crystal	system	theory	remark	result
electron-induced loss of a singly charged hydrogen cation from gas-phase RhH(PF₃)₄ leaving neutral Rh(PF₃)₄ and 2 free electrons	-	r2SCAN-D4//ωB97X-D3(BJ)	not checked against measurements	thermochemical threshold energy at 0 K 16.73 eV
a-Al₂O₃ with OH coverage of 7.2 nm⁻²	F atom (bonded to Al of the surface) of reacted XeF2 (split into Xe (with no bond to the surface) and 2 × F (on Al)), surface concentration Γ = 0.90 nm⁻²	r2SCAN ΔSCF on r2SCAN+rVV10 geometries	its lab check passed, but had no case like this; one small patch, and a learned potential made the glass; the surface is metastable, as it has a lower form; other products may be lower	core-level F 1s binding energy (from the vacuum level of the adsorbate-free surface, calibrated to one measured line) 689.85 eV
gaseous NFCl2⁺	doublet, cation of: dichlorofluoroamine	ωB97X-D3(BJ)	-	Hirshfeld charge on the N atom 0.16 e; Hirshfeld charge on the F atom 0.10 e; Hirshfeld charge on each Cl atom 0.37 e; Hirshfeld spin population on the N atom 0.51; Hirshfeld spin population on the F atom 0.10; Hirshfeld spin population on each Cl atom 0.20
reaction Ta(NH2)(Cp)* → Ta(Cp)* + NH2* on N-terminated ε-TaN(10-11)	-	rev-vdW-DF2	-	Ta-N distance in the transition state (breaking bond) 3.55 Å; magnitude of the transition state's imaginary frequency (rigid slab) 119 cm-1; net Bader charge on the adsorbate in the transition state 0.14 e; zero-point correction to the forward barrier -0.03 eV
wurtzite GaN with Ca on 4.17% of the cation sites and Zr on 4.17% of the cation sites	stress-free, one quasi-random Ga44Ca2Zr2N48 cell	DFT-PBEsol	not checked against measurements	electromechanical coupling kt² 2.7 %
bare W(110)	methoxo(methyl)bis(methylcyclopentadienyl)hafnium adsorbed on a full inhibitor layer of aniline (bound by aniline → C6H6N* + ½ H2; 2.0 per nm²), 1.48 nm² cell, gas at 10 Pa	transition-state theory on optB88-vdW//r2SCAN+rVV10	not checked against measurements; with estimated vibrations	log10 of the equilibrium fractional coverage by the intact molecule, ignoring reactions (250 °C) -4.3
Si-O bond breaking by HF₂⁻ in the water-solvated Si(CH₃)₃-OSiH₃ cluster model of a low-permittivity organosilicate	3 additional explicit water molecules, 1 M etchant, associative mechanism	ωB97M-V/C-PCM//B3LYP-D4	this method missed its lab check	Gibbs energy barrier at 25 °C (largest rise from the reactants or any minimum reached first) 92.9 kJ/mol; log10 of the Eyring rate per bond in s⁻¹ (25 °C, 1 mol/L of etchant) -3.5
amorphous In-Ga-Zn oxide (In:Ga:Zn = 1:1:2)	O atom (neighbours Zn at 1.90 Å (which has 2 O), Ga at 1.97 Å (5 O), Zn at 2.07 Å (3 O), Zn at 2.16 Å (5 O); 2.45 Å from the defect) at an O vacancy holding one H (charge 0; as H on metal; the missing O was bonded to 1 Ga and 3 Zn; nearest metals Zn at 1.8 Å, Ga at 1.8 Å, Zn at 2.9 Å, Zn at 3.4 Å and Zn at 3.4 Å)	HSE06 on r2SCAN geometries	a learned potential made the glass; this form is never the stable one in HSE06	net s spin on the atom (in its PAW sphere) 0.004 electrons; net p spin on the atom (in its PAW sphere) 0.043 electrons
elementary step CHCHCCH* + O* → CHCCHC* + OH* on Ir(211)	-	RPBE//rev-vdW-DF2	-	activation barrier from the separately adsorbed reactants 1.28 eV
N2O adsorbed on Si0.5Ge0.5(100), with OH on each dimer's Si and H on its Ge, on alternate sides of the row	coverage 0.82 per nm², reacted: split into N2 (unbound) and O (on Si), 1 N-O bond opened	r2SCAN+rVV10	not checked against measurements; one random arrangement of the alloy; other products may be lower	reactive adsorption energy from the gas (negative if exothermic) -4.53 eV
shorted capacitor of wurtzite Al0.67Sc0.33N (0001) on Pt(111) and under Al(111)	8 cation planes thick, ordered alloy with zigzag chains of the rarer cation, fcc Pt and fcc Al strained to fit the film, abrupt single-domain model, polarized away from the top interface	RPBE on r2SCAN+rVV10 geometries	not checked against measurements; an electrode reconstructed	out-of-plane electric field in the film (negative if it opposes the polarization) 6.1 MV/cm
gaseous InH(OEt)	name: ethoxohydridoindium	ωB97M-V//ωB97X-D3(BJ)	-	change in the cation's energy on relaxing from the neutral's geometry -1.13 eV; change in the anion's energy on relaxing from the neutral's geometry -0.48 eV